With LDA, we obtain for YLuNb<sub>2</sub>O<sub>8</sub> (yttrium lutetium niobium oxide) (I-4) (remark: doubtful: it includes the strain energy of another functional's geometry) a ΔE<sub>mix</sub> vs. I41/a YNbO<sub>4</sub> and I41/a LuNbO<sub>4</sub> of 0.846 meV per atom.